First-principles data

NaMgBi in R-3m / r2SCANh / calculated energy band gap 1.11 eV